Computed values

(Mg, Sn)-codoped w-GaN with Mg on 25% and Sn on 25% of cation sites, stress-free, one quasi-random Ga24Mg12Sn12N48 cell / DFT (LDA) (remark: the same calculation in HSE06 missed its lab check) / calculated band gap (counting any defect levels) 0.59 eV
Sr-site-substituted SrTiO3 in the perovskite structure (3 Ba per 4 f.u.), lowest arrangement found, (001) film at +1% biaxial strain, space group Pmm2, pseudocubic axes a ≤ b, single domain at 0 K and fixed strain / DFT-PBEsol (remark: the same calculation in r2SCAN+rVV10 missed its lab check; for one orientation of the dopants; the cell is polar, so this may be a frozen ferroelectric's response; omits the quantum motion that keeps real SrTiO3 non-polar) / out-of-plane dielectric constant between fields of ±1 MV/cm 172 / through-thickness polarization induced by a 1 MV/cm field 15.13 μC cm⁻² / dielectric energy storage density under a field of 1 MV/cm perpendicular to the film 5.47 J/cm³
short-circuited metal-insulator-metal stack (metal: Al(111), insulator: wurtzite Al0.67Sc0.33N(0001)), 8 cation planes thick, ordered alloy with zigzag chains of the rarer cation, fcc Al strained to fit the film, abrupt single-domain model, with 1/3 F added for each outermost cation at its top interface, polarized away from the top interface, planes counted from the interface that the polarization points away from / r²SCAN+rVV10 (remark: not checked against measurements; an electrode reconstructed) / out-of-plane polar cation–anion displacement in cation layer 1 0.46 Å / out-of-plane polar cation–anion displacement in cation layer 2 0.48 Å / out-of-plane polar cation–anion displacement in cation layer 3 0.48 Å / out-of-plane polar cation–anion displacement in cation layer 4 0.48 Å / out-of-plane polar cation–anion displacement in cation layer 5 0.48 Å / out-of-plane polar cation–anion displacement in cation layer 6 0.48 Å
gas-phase dissociation SiMe(OMe)3 → SiMe(OMe)2 + OCH3 / CCSD(T)//ωB97X-D3(BJ) (remark: not checked against measurements) / bond dissociation energy (BDE) at 0 K 5.34 eV